Sc4NS (C2/m, No. 12) / r2SCAN / mean Bader effective charge Q_B of Sc: 0.99 e / mean Bader effective charge Q_B of N: -2.09 e / mean Bader effective charge Q_B of S: -1.88 e